DFT results

HSE06+SOC run on 2H-WSe2 (P63/mmc) finished: intrinsic S_aa(600 K) = -26 μV/K, c-axis Seebeck coefficient α_c (undoped, T = 600 K) = -587 μV/K
r²SCAN+rVV10 run on In2CrTe4 (#164) finished: elastic stiffness C44 = 6.0 GPa
r²SCAN run on Sr2Co2GaC (#71) (remark: The state that began with all its spins parallel has lost its moments, and lies 78 meV per spin above this order in r2SCAN, which is far less than parallel spins do in the model. So its spins don't follow the model, and none of these values can be relied on) finished: Néel transition temperature = 264 K, maximum magnon propagation speed = 160 km s⁻¹
r²SCAN+rVV10 with HSE06 band edges run on FeP2(010)/CsPbF3(110) heterojunction (remark: this method missed its lab check) finished: conduction-band offset (film minus the substrate) = -0.91 eV
r²SCAN run on BaAg3Au (#107) finished: EFG V_zz (Au) = -22.8 ×10²¹ V/m², asymmetry parameter η of the Au EFG tensor = 0.00
r²SCAN+SOC run on FrCoO2 (Cmcm) finished: magnetic anisotropy constant K = 0.048 MJ/m³, magnetic anisotropy ΔE = 0.028 meV per magnetic atom
r²SCAN+rVV10 run on Ba3Ir (#65) finished: plasma energy = 1.99 eV, Fermi velocity v_F (rms) = 3.36 ×10⁵ m/s, ρ_0 × λ = 45.1 ×10⁻¹⁶ Ω m², ω_p,min = 1.48 eV, ω_p,max = 2.31 eV, ρ_0λ along the best axis = 34.0 ×10⁻¹⁶ Ω m²
HSE06+SOC run on CaCuN (P42/mmc) finished: thermoelectric power of the undoped crystal at 900 K with density-of-states scattering = -785 μV/K